Relaxed structures from a DFT study of Hf on Zn's site near the interface of amorphous HfO2 on amorphous InGaZn4O7

They can include metastable forms and reference structures, such as a clean host or a free molecule. Learned potentials proposed many of the starting structures, and made any amorphous part.

A periodic cell (Ga11Hf41In11O157Zn43, charge +1, net moment 1 μB), relaxed in HSE06:
263
Lattice="11 0 0 0 11 0 0 0 26.5684" pbc="T T T"
O 4.439 8.62 0.018
O 10.972 7.132 0.543
O 2.991 6.468 0.579
In 1.49 2.57 0.85
O 6.789 8.992 0.889
O 9.727 9.51 0.901
Zn 0.127 10.847 1.036
Zn 7.333 7.12 1.093
O 1.913 10.03 1.173
O 6.163 5.563 1.289
Zn 2.89 8.403 1.293
Zn 5.873 1.821 1.457
O 1.321 4.529 1.453
O 5.168 10.996 1.476
In 7.99 10.53 1.57
Zn 4.393 5.98 1.934
O 10.852 1.621 1.996
Zn 3.313 0.09 2.105
O 7.785 1.46 2.247
Zn 10.165 7.912 2.199
O 2.6 1.873 2.474
Zn 5.548 9.203 2.461
O 5.311 3.286 2.562
Ga 9.273 2.372 2.747
O 8.853 4.128 2.653
Zn 6.872 4.367 2.691
O 4.235 7.852 2.74
O 8.409 7.243 2.766
Zn 1.446 5.203 3.228
O 3.426 5.49 3.621
O 7.036 9.978 3.57
Zn 0.945 1.862 3.721
O 0.069 6.512 3.665
In 3.695 3.228 3.77
O 10.238 9.164 3.936
O 3.931 10.55 3.964
In 9 5.685 4.102
Zn 5.721 0.188 4.438
O 1.688 3.556 4.432
Ga 3.685 7.184 4.437
Zn 8.172 8.642 4.385
O 9.91 1.865 4.478
O 7.039 4.861 4.605
O 2.163 8.336 4.556
Zn 10.082 10.93 4.75
Ga 0.374 7.938 4.803
O 4.973 2.067 5.048
O 1.237 0.313 5.078
Ga 2.685 10.032 5.157
Zn 6.323 3.361 5.516
O 8.205 7.177 5.647
O 5.003 7.447 5.663
O 9.972 4.918 5.832
Zn 0.966 4.64 5.954
Zn 6.444 6.151 6.023
Zn 9.496 3.023 6.09
O 8.892 10.435 6.191
O 5.944 10.831 6.419
O 2.198 5.997 6.531
O 0.011 7.921 6.595
Ga 1.156 1.318 6.653
Zn 4.633 1.317 6.804
O 7.712 2.391 6.767
O 0.373 2.927 6.943
O 5.34 4.556 6.909
Zn 5.225 8.967 6.881
O 3.195 9.524 6.876
Ga 7.619 0.478 6.979
In 9.407 6.527 7.265
O 2.812 1.166 7.432
Zn 10.114 9.509 7.427
Zn 3.673 5.285 7.531
Zn 1.868 7.534 7.714
O 0.238 0.14 7.755
O 7.641 5.499 8.022
In 6.584 3.639 8.425
O 5.201 2.047 8.548
O 6.228 8.358 8.474
Ga 2.562 10.431 8.45
Zn 0.633 3.868 8.717
O 10.686 5.572 8.667
O 7.627 0.194 8.797
O 9.391 8.323 8.858
O 2.574 4.116 9.018
O 3.56 6.897 9.008
O 1.491 8.969 9.013
Zn 3.278 2.304 9.213
Ga 0.187 0.879 9.447
In 6.593 6.468 9.529
O 4.161 10.362 9.492
Zn 5.752 0.49 9.561
O 10.658 2.564 9.789
Zn 4.539 8.457 9.777
O 1.979 0.735 9.862
In 7.688 9.287 9.875
O 5.363 4.814 10.051
Ga 10.067 5.935 10.297
O 7.329 3.016 10.437
In 10.933 8.936 10.435
O 9.995 10.897 10.395
Zn 8.216 1.264 10.481
In 3.349 5.445 10.493
O 8.307 6.071 10.856
O 6.215 7.925 10.993
O 3.929 2.109 11.134
O 0.306 6.974 11.24
O 6.807 10.936 11.19
Zn 5.53 3.264 11.348
In 3.282 10.974 11.469
Zn 8.298 4.224 11.6
O 10.306 4.522 11.606
O 8.98 8.852 11.564
Zn 10.671 2.545 11.718
O 3.991 9.023 11.816
O 1.362 9.884 11.967
O 2.082 4.608 12.197
O 3.874 6.45 12.288
Zn 2.324 8.197 12.262
Zn 9.355 10.615 12.298
O 9.056 1.578 12.401
Zn 2.591 2.692 12.365
Zn 8.236 7.346 12.471
Ga 5.154 7.763 12.583
Hf 0.449 5.624 12.896
O 0.937 1.819 12.973
Zn 6.321 10.972 13.063
O 5.185 3.885 13.215
O 4.361 0.477 13.353
O 6.592 6.976 13.49
O 8.25 4.171 13.565
Zn 3.561 5.005 13.648
O 1.48 7.244 13.693
Zn 0.989 10.825 13.714
O 9.705 6.629 13.788
O 6.729 1.707 14.049
Ga 8.429 2.359 13.995
Zn 6.503 5.033 13.984
O 10.131 9.993 13.969
O 2.947 2.871 14.325
O 7.105 9.619 14.311
Zn 10.771 8.19 14.394
O 0.028 4.436 14.516
O 4.545 8.257 14.582
Hf 4.877 2.246 14.718
O 2.204 9.677 14.89
Zn 4.104 10.246 14.862
Hf 0.985 2.606 14.991
O 9.719 1.975 15.281
Hf 9.251 5.252 15.35
O 3.048 5.685 15.409
Hf 2.631 7.673 15.445
Hf 6.507 7.834 15.512
Hf 8.728 10.153 15.471
O 1.062 0.77 15.573
O 7.283 5.897 15.633
O 5.08 3.776 16.045
O 4.791 0.728 16.104
O 0.703 7.807 16.128
O 8.506 8.252 16.072
O 8.171 3.782 16.245
O 7.694 0.539 16.491
O 1.785 3.297 16.733
O 10.328 9.886 16.667
O 5.355 6.648 16.938
Hf 1.377 10.258 16.9
O 5.939 9.155 16.987
Hf 3.349 4.616 17.144
O 9.816 5.978 17.094
O 2.996 8.804 17.13
Hf 8.829 2.125 17.273
Hf 6.625 4.738 17.402
Hf 10.249 7.932 17.561
Hf 5.934 0.121 17.684
O 2.01 0.701 18.074
O 10.282 3.501 18.098
Hf 4.529 7.97 18.191
O 10.251 0.994 18.275
O 2.977 6.27 18.269
O 7.313 2.937 18.36
Hf 0.954 2.293 18.512
O 4.902 4.325 18.482
O 7.706 5.864 18.728
O 0.55 9.264 18.658
O 8.841 8.687 18.892
O 4.786 9.941 18.947
O 7.57 0.367 18.975
O 2.362 3.838 19.115
O 5.154 1.535 19.197
Hf 9.588 5.121 19.197
O 0.21 6.705 19.17
Hf 9.385 10.635 19.597
O 5.676 7.461 19.813
Hf 4.232 3.27 20.079
Hf 1.843 5.693 20.054
Hf 7.715 7.717 20.274
Hf 7.259 2.057 20.354
O 8.691 3.69 20.425
O 0.698 2.036 20.507
Hf 1.193 8.902 20.476
Hf 4.433 0.036 20.559
O 2.781 7.579 20.59
O 2.474 10.404 20.643
O 10.993 4.685 20.73
O 9.042 1.188 20.82
O 9.022 6.431 20.919
O 10.916 10.407 21.045
O 5.926 3.481 21.088
O 3.411 1.728 21.193
O 3.526 4.952 21.171
O 8.396 9.553 21.25
O 6.229 0.554 21.409
Hf 10.086 2.785 21.57
Hf 4.744 7.432 21.669
Hf 1.644 0.823 21.908
O 4.787 9.485 21.859
O 0.01 7.997 22.032
O 6.771 8.007 22.129
O 1.427 5.945 22.294
Hf 10.23 5.931 22.479
O 7.832 2.559 22.64
O 5.757 5.921 22.593
Hf 6.677 10.059 22.689
O 10.861 1.184 22.944
O 1.709 3.158 22.892
Hf 9.985 9.897 22.882
Hf 6.553 4.113 22.976
O 1.575 9.738 23.024
Hf 2.905 4.615 23.106
O 10.318 3.987 23.199
O 3.604 7.379 23.339
O 8.291 5.52 23.417
Hf 1.568 7.706 23.47
O 8.351 10.921 23.523
O 4.621 3.511 23.607
O 2.394 0.973 23.834
O 8.905 8.297 23.764
Hf 7.164 7.12 24.086
O 5.773 0.629 24.202
Hf 0.536 2.468 24.523
O 10.972 6.745 24.464
O 6.146 8.937 24.452
Hf 7.769 1.52 24.63
O 2.457 5.707 24.773
O 10.792 9.731 24.8
Hf 4.095 1.907 24.855
O 7.209 3.599 24.947
Zn 9.158 4.16 24.896
O 9.555 2.129 25.096
Hf 1.878 10.434 25.106
O 5.65 6.123 25.197
O 2.147 8.393 25.287
Hf 3.952 7.142 25.412
O 2.422 2.958 25.563
O 3.728 0.058 25.745
O 0.01 4.132 25.728
Hf 9.877 8.133 25.664
O 8.212 7.044 25.897
O 0.832 0.949 26.047
Hf 5.613 10.205 26.027
O 7.346 0.369 26.266
Zn 5.947 4.415 26.253
O 5.153 2.615 26.36
Hf 1.119 5.675 26.375

A periodic cell (Ga22Hf81In22O314Zn87, charge +2), relaxed in HSE06:
526
Lattice="11 11 0 -11 11 0 0 0 26.5684" pbc="T T T"
O -6.587 8.614 0.068
O 4.415 8.617 0.073
O -0.037 7.123 0.544
O -0.046 18.117 0.55
O 2.969 6.482 0.617
O 2.963 17.471 0.606
In 1.477 13.531 0.845
In 1.495 2.533 0.852
O -4.213 8.977 0.889
O 6.79 8.981 0.89
O -1.274 9.502 0.882
O -1.277 20.501 0.897
Zn 0.162 10.805 1.039
Zn 0.155 21.808 1.041
Zn -3.668 7.104 1.084
Zn -3.663 18.108 1.102
O -4.839 5.545 1.299
Zn -8.139 8.389 1.332
Zn 2.871 8.392 1.347
O -4.833 16.549 1.311
O -9.125 9.988 1.417
O 1.876 9.983 1.447
Zn -5.111 12.811 1.437
Zn 5.877 12.801 1.437
O 1.325 4.497 1.46
In -3.007 10.522 1.549
O -5.833 10.989 1.497
O 5.154 10.985 1.492
O 1.307 15.493 1.465
In 7.991 10.523 1.556
Zn 4.403 6.003 1.939
Zn 4.396 16.994 1.929
O -0.129 1.6 2.01
O -0.143 12.601 2.004
Zn -7.68 11.076 2.148
Zn -0.822 7.918 2.182
Zn 3.319 11.077 2.171
Zn -0.833 18.913 2.196
O -3.2 12.442 2.266
O 7.806 12.443 2.261
Zn -5.452 9.187 2.459
Zn 5.558 9.193 2.458
O -8.38 12.874 2.486
O 2.609 12.875 2.482
O -5.639 14.249 2.598
O 5.352 14.248 2.587
Ga -1.704 2.357 2.746
O -2.125 4.113 2.658
Zn -4.105 4.355 2.682
O -2.133 15.12 2.702
Zn -4.11 15.373 2.713
O -2.573 7.226 2.762
O -6.759 7.837 2.771
O 4.268 7.839 2.792
Ga -1.714 13.361 2.754
O -2.581 18.239 2.786
Zn 1.472 5.191 3.22
Zn 1.455 16.18 3.228
O 3.448 5.478 3.636
O -3.944 9.962 3.562
O 7.049 9.967 3.576
O 3.436 16.468 3.621
Zn 0.972 1.854 3.726
O 0.095 6.494 3.673
Zn 0.96 12.849 3.717
O 0.091 17.5 3.682
In -7.285 14.229 3.759
In 3.711 14.217 3.757
O -0.749 9.146 3.934
O -0.745 20.16 3.948
O -7.025 10.548 3.991
O 3.961 10.557 4.021
In -1.971 5.673 4.096
In -1.991 16.696 4.138
O 1.712 3.55 4.439
Zn -2.809 8.614 4.35
Zn 8.187 8.643 4.406
Zn -5.238 11.219 4.393
O 1.707 14.533 4.448
O -1.061 1.866 4.488
Ga 3.718 7.163 4.476
Zn 5.756 11.173 4.453
O -1.07 12.856 4.486
Ga 3.684 18.158 4.453
O -3.929 4.849 4.606
O 2.191 8.316 4.59
O -3.957 15.878 4.637
O 2.189 19.335 4.629
Zn -0.886 10.917 4.734
Zn 10.102 10.932 4.736
Ga 0.398 7.927 4.798
Ga 0.392 18.933 4.805
O -9.728 11.312 5.102
O 1.252 11.3 5.091
O -6.022 13.07 5.056
O 4.991 13.064 5.055
Ga -8.272 10.041 5.179
Ga 2.699 10.018 5.176
Zn -4.684 14.371 5.519
Zn 6.34 14.351 5.495
O -2.778 7.171 5.644
O -5.97 7.422 5.65
O 5.018 7.42 5.727
O -2.76 18.185 5.678
O -1.01 4.923 5.838
Zn 0.992 4.647 5.949
Zn 0.963 15.626 5.949
O -1.023 15.923 5.869
Zn -4.531 6.139 6.014
Zn -1.472 3.025 6.097
Zn -1.496 14.026 6.082
Zn -4.517 17.146 6.096
O 8.88 10.447 6.156
O -2.049 10.464 6.201
O 5.971 10.832 6.444
O -4.994 10.852 6.37
O 2.221 5.998 6.537
O 2.21 16.986 6.468
O 0.03 7.919 6.588
O 0.017 18.915 6.595
Ga 1.169 1.325 6.669
Ga 1.173 12.317 6.658
Zn -5.667 8.993 6.752
Zn -6.355 12.289 6.792
Zn 4.643 12.302 6.796
O -3.277 13.414 6.76
O 7.734 13.404 6.771
O 0.41 2.95 6.941
Zn 5.244 8.966 6.913
O 3.213 9.521 6.896
O -7.663 9.596 6.884
O 0.371 13.914 6.947
O -5.676 15.511 6.931
O 5.356 15.553 6.893
Ga -3.339 11.507 6.955
Ga 7.644 11.491 6.999
In -1.576 6.539 7.264
In -1.583 17.538 7.331
Zn -0.84 9.517 7.431
O 2.831 12.173 7.431
Zn -0.874 20.54 7.38
O -8.175 12.166 7.453
Zn 3.665 16.251 7.489
Zn 3.683 5.287 7.566
O 0.15 0.22 7.739
Zn 1.898 7.535 7.718
Zn 1.838 18.508 7.672
O 0.297 11.131 7.779
O -3.345 5.487 8.037
O -3.405 16.525 7.995
O -4.681 8.329 8.353
In 6.586 14.648 8.412
O 6.241 8.351 8.505
Ga -8.364 10.433 8.474
Ga 2.57 10.434 8.461
O -5.773 12.991 8.54
O 5.226 13.057 8.524
In -4.444 14.642 8.451
Zn 0.662 3.882 8.723
O -0.33 5.562 8.673
Zn 0.602 14.853 8.727
O -0.326 16.563 8.728
O -1.595 8.303 8.825
O -3.343 11.213 8.757
O 7.664 11.231 8.818
O -1.643 19.381 8.786
O 3.506 17.879 8.888
O 1.475 20.023 8.876
O 2.604 4.112 9.009
O 3.55 6.877 9.033
O 1.503 8.962 9.009
O 2.565 15.112 8.956
Zn -7.694 13.305 9.238
Zn 3.295 13.319 9.203
Ga 0.232 0.889 9.454
Zn -6.397 8.37 9.469
O 4.177 10.354 9.482
Ga 0.219 11.877 9.476
In -4.364 6.461 9.553
O -6.822 10.25 9.618
Zn -5.238 11.479 9.607
Zn 5.742 11.511 9.568
In -4.319 17.454 9.604
O -0.29 2.574 9.796
Zn 4.55 8.435 9.792
In -3.278 9.304 9.812
O -0.357 13.544 9.817
In 7.674 9.302 9.889
O -8.975 11.715 9.863
O 2.012 11.747 9.87
O 5.316 15.875 10.035
O -5.613 15.823 10.063
Ga -0.946 5.932 10.304
In -0.086 19.925 10.307
In -0.038 8.92 10.444
O -0.975 10.842 10.351
O 10.101 10.877 10.434
Zn -2.729 12.318 10.416
O -3.636 14.064 10.414
O 7.317 14.064 10.425
In 3.274 16.504 10.446
In 3.36 5.417 10.526
Zn 8.183 12.288 10.529
Ga -0.732 16.902 10.462
O -2.708 6.096 10.872
O -4.955 7.99 10.856
O -2.573 17.082 10.86
O 6.225 7.903 11.015
O -4.077 10.94 11.117
O -7.004 13.109 11.103
O 4.001 13.089 11.091
O 0.521 18.102 11.071
O 0.293 6.971 11.231
O 6.79 10.939 11.171
Zn 5.516 14.337 11.339
Zn -5.422 14.267 11.394
O -2.055 8.835 11.521
In -7.687 10.96 11.541
In 3.3 10.973 11.482
O -2.028 19.853 11.534
Zn -2.71 4.24 11.625
O -0.718 4.532 11.607
Zn -2.588 15.24 11.614
Zn -0.283 2.569 11.72
O -0.579 15.524 11.705
O 4.007 9.011 11.786
Zn -0.283 13.594 11.787
O 1.387 9.876 11.945
O -9.421 9.783 11.963
O 2.061 4.59 12.126
O 2.279 15.641 12.107
O 3.722 17.876 12.112
Zn -1.654 10.618 12.239
Zn 2.043 18.931 12.183
O 3.848 6.451 12.308
Zn 2.344 8.196 12.269
Zn 9.435 10.591 12.304
O -1.946 12.581 12.321
Zn 2.654 13.744 12.295
O 9.075 12.577 12.359
Zn -2.729 7.365 12.528
Zn -8.332 13.62 12.463
Zn -2.725 18.337 12.512
Ga 5.144 7.758 12.61
Ga -5.826 7.942 12.565
O -6.3 9.721 12.607
Hf 0.469 5.615 12.894
O 1.041 12.802 12.939
O 0.925 1.829 12.994
Zn -4.649 10.773 12.961
Zn 6.329 10.945 13.055
Zn 0.513 16.452 13.079
O -5.859 14.889 13.218
O 5.177 15.022 13.164
O 4.388 11.464 13.323
O -4.44 7.033 13.424
O 6.569 6.96 13.5
O -7.355 11.888 13.486
O -2.835 15.063 13.545
Zn 3.546 16.174 13.544
O -2.754 4.189 13.573
Zn 3.518 5.023 13.7
O 1.459 7.263 13.68
Zn -9.919 10.81 13.715
Zn 0.958 10.87 13.697
O -1.3 6.636 13.772
O -4.512 12.575 13.824
O 1.398 18.093 13.793
O -0.858 9.996 13.886
Ga -2.785 13.236 13.884
O -1.441 17.623 13.868
Zn -4.492 5.095 13.992
O 6.75 12.735 13.954
Ga 8.456 13.374 13.959
Zn -4.529 16.011 13.998
O -0.815 20.954 13.964
O -3.852 9.587 14.329
O 7.122 9.606 14.267
O 3.062 13.868 14.271
O 2.843 3.172 14.403
Zn -0.279 8.216 14.384
Zn -0.241 19.072 14.365
O 0.013 4.466 14.522
O 4.515 8.285 14.556
Zn -6.948 10.223 14.628
O -0.053 15.214 14.619
O -6.47 8.166 14.747
Hf -6.279 13.206 14.694
Hf 4.954 13.284 14.707
O -8.818 9.622 14.892
O 2.186 9.788 14.906
Zn 4.118 10.274 14.864
Hf 0.948 2.613 15.011
Hf 1.203 13.681 14.967
O -1.751 12.475 15.197
O -1.283 1.995 15.26
Hf -1.737 16.195 15.308
Hf -1.735 5.299 15.383
Hf 2.595 7.734 15.436
Hf 8.736 10.142 15.446
Hf -2.271 10.318 15.415
O 3.109 16.663 15.375
Hf 2.593 18.65 15.442
O 3.034 5.775 15.469
Hf 6.507 7.802 15.513
Hf -4.492 7.872 15.535
O -3.707 5.942 15.612
O -9.912 11.768 15.578
O 0.913 11.888 15.599
O -3.745 16.84 15.636
O -6.252 11.652 16.04
O 5.172 14.792 16.017
O 0.665 7.868 16.102
O -2.465 8.294 16.072
O 4.81 11.772 16.071
O -5.99 14.755 16.052
O -2.546 19.272 16.109
O -2.836 14.7 16.2
O 0.67 18.87 16.187
O -2.798 3.833 16.271
O 7.692 11.548 16.448
O -0.71 9.952 16.607
O -3.472 11.431 16.598
O -0.724 20.916 16.7
O 1.73 3.296 16.78
O 1.907 14.311 16.753
O 5.364 6.653 16.941
O 5.883 9.171 16.927
Hf -9.656 10.222 16.895
Hf 1.321 10.316 16.875
O -5.642 6.55 17.016
Hf 3.319 4.609 17.138
O -1.153 6.015 17.137
O 2.95 8.807 17.14
O -5.091 9.086 17.056
Hf 3.416 15.656 17.133
O -1.219 16.968 17.066
O -8.063 8.771 17.181
Hf -2.272 13.05 17.237
Hf 8.817 13.133 17.259
Hf -4.379 4.756 17.406
Hf -4.399 15.688 17.375
Hf -0.843 8.02 17.495
Hf -0.807 18.917 17.553
Hf -5.169 11.08 17.688
Hf 5.932 11.108 17.662
O -0.743 14.481 18.027
O -0.741 3.519 18.119
O -9.049 11.674 18.095
O 1.984 11.731 18.052
Hf -6.514 7.939 18.2
Hf 4.504 7.953 18.179
O -0.789 1.019 18.288
O 2.987 6.26 18.31
O -0.822 11.998 18.281
O -3.746 13.885 18.341
O 7.288 13.896 18.338
O 2.952 17.248 18.277
Hf 0.927 2.287 18.526
Hf 0.92 13.317 18.492
O -6.123 15.317 18.48
O 4.905 15.264 18.49
O 0.441 9.349 18.606
O -3.297 5.868 18.748
O -3.317 16.8 18.71
O 0.443 20.282 18.706
O -2.203 8.681 18.909
O 4.79 9.917 18.925
O -2.218 19.664 18.902
O -6.279 9.898 18.991
O -3.5 11.327 19.037
O 7.548 11.317 18.951
O 2.342 3.829 19.146
Hf -1.424 5.129 19.221
O -5.902 12.511 19.204
O 5.135 12.506 19.198
O 2.324 14.821 19.163
Hf -1.434 16.086 19.154
O 0.174 17.672 19.158
O 0.276 6.832 19.294
Hf -1.656 10.629 19.589
Hf 9.382 10.603 19.571
O -5.358 7.427 19.832
O 5.651 7.447 19.815
Hf 1.851 5.688 20.075
Hf 4.186 14.237 20.084
Hf -6.785 14.266 20.077
Hf 1.81 16.679 20.052
Hf -3.325 7.699 20.28
Hf 7.687 7.697 20.287
Hf 7.214 13.015 20.313
O -2.358 3.683 20.408
Hf 1.099 8.793 20.383
Hf -3.768 13.016 20.354
O -2.319 14.625 20.382
O 0.638 2.051 20.529
Hf 4.387 10.984 20.533
O 0.663 12.994 20.487
Hf 1.161 19.9 20.489
O 2.756 7.565 20.626
O 2.425 10.317 20.562
O -8.57 10.412 20.64
Hf -6.611 11.024 20.577
O 2.747 18.576 20.584
O -0.048 4.693 20.749
O -0.039 15.657 20.722
O 8.995 12.158 20.803
O -2.005 6.428 20.937
O -1.991 12.137 20.864
O -2.015 17.389 20.911
O -0.109 10.343 21.034
O 5.891 14.428 21.098
O -5.087 14.459 21.093
O -0.118 21.411 21.062
O 3.538 4.963 21.194
O -7.633 12.733 21.184
O 3.355 12.669 21.162
O 3.53 15.971 21.161
O -2.642 9.525 21.276
O 8.378 9.53 21.262
O -4.823 11.544 21.447
O 6.19 11.521 21.397
Hf -1 2.765 21.582
Hf -0.937 13.748 21.557
Hf -6.294 7.406 21.669
Hf 4.711 7.403 21.669
Hf 1.605 11.723 21.84
O -6.264 9.46 21.882
O 4.744 9.46 21.862
Hf -9.399 11.837 21.883
O -0.036 18.986 22.039
O -4.274 7.986 22.144
O -0.022 7.985 22.054
O 6.736 7.997 22.141
O 1.411 5.931 22.317
O 1.394 16.945 22.287
Hf -0.78 5.915 22.479
Hf -0.791 16.893 22.451
O -5.268 5.895 22.62
O 5.748 5.907 22.622
O 7.85 13.546 22.648
Hf -4.38 10.037 22.706
Hf 6.628 10.047 22.694
O -3.183 13.54 22.655
Hf -1.089 9.869 22.848
O 1.703 3.176 22.929
O -0.139 12.158 22.927
O 1.717 14.237 22.934
Hf -1.073 20.882 22.867
O -0.162 1.176 22.968
O -9.429 9.711 22.995
O 1.623 9.732 22.999
Hf -4.466 15.09 22.977
Hf 6.538 15.085 22.959
Hf 2.907 4.625 23.129
Hf 2.93 15.669 23.112
O -0.703 3.964 23.213
O -0.704 14.953 23.187
O 3.558 18.305 23.338
O -2.732 5.499 23.421
O 3.584 7.333 23.351
O -2.724 16.502 23.426
Hf 1.552 7.708 23.457
O -2.698 10.89 23.543
O 8.308 10.906 23.533
Hf 1.522 18.69 23.474
O -6.39 14.494 23.625
O 4.61 14.498 23.614
O -2.141 8.271 23.771
O -8.585 11.963 23.789
O 2.377 11.995 23.776
O -2.145 19.291 23.783
Hf -3.874 7.09 24.088
Hf -3.869 18.098 24.089
O -5.266 11.607 24.234
O 5.743 11.614 24.208
Hf 0.504 2.48 24.525
O -0.032 6.732 24.472
O -4.913 8.908 24.475
O 6.086 8.913 24.47
Hf 0.542 13.466 24.49
O -0.054 17.727 24.473
Hf -3.239 12.512 24.63
Hf 7.749 12.512 24.636
O -0.213 9.685 24.741
O 2.458 5.689 24.819
Hf 4.067 12.896 24.844
O 2.433 16.7 24.813
O -0.218 20.694 24.771
Zn -1.875 4.159 24.898
Hf -6.925 12.889 24.863
O 7.175 14.583 24.942
Zn -1.856 15.142 24.886
Hf -9.151 10.436 25.01
Hf 1.853 10.438 24.999
O -3.811 14.582 24.959
O -1.473 2.121 25.123
O -1.45 13.104 25.081
O -5.389 6.122 25.228
O 5.62 6.122 25.23
O 2.147 8.414 25.276
O 2.151 19.417 25.275
Hf -7.082 7.154 25.43
Hf 3.928 7.155 25.433
O 2.39 2.929 25.571
Hf -1.137 8.109 25.643
O 2.401 13.921 25.582
O -0.021 4.129 25.744
O 3.681 11.033 25.732
O -0.008 15.108 25.73
Hf -1.148 19.111 25.655
O -7.325 11.039 25.769
O -2.797 7.008 25.896
O -2.806 18.015 25.905
O 0.825 0.905 26.04
Hf -5.425 10.196 26.041
Hf 5.575 10.194 26.034
O 0.831 11.896 26.038
Zn 5.911 15.403 26.244
O -3.694 11.381 26.285
O 7.301 11.377 26.283
Zn -5.074 15.411 26.257
Hf 1.104 5.655 26.389
O -5.886 13.619 26.381
O 5.12 13.604 26.365
Hf 1.091 16.646 26.391
